Computed values

| formula | symmetry | theory | result |
|---|---|---|---|
| AgGeTeS | Cm | r2SCAN+rVV10 | field gradient Vzz (Ag) 8.67 ×10²¹ V/m²; field gradient's asymmetry (Ag) 0.43; field gradient Vzz (Ge) -10.7 ×10²¹ V/m²; field gradient's asymmetry (Ge) 0.01; quadrupole coupling size (Ge) 50.9 MHz; highest NQR line (Ge) 8.48 MHz |
| Ca2Pd2Ag | Immm | r2SCAN | interband ε2 (3 eV) 7.2; interband ε2 (5 eV) 5.0 |
| K5AmO5 | C2/m | r2SCAN | energy of formation -1.85 eV per atom |
| K3AuSe2 | R-3c | r2SCAN+rVV10 shifted to the HSE06 gap | refractive index at long wavelengths 1.98; electronic permittivity 3.91; refractive index at 589 nm 2.08; birefringence at long wavelengths 0.371; birefringence at 589 nm 0.449; Abbe number 13 |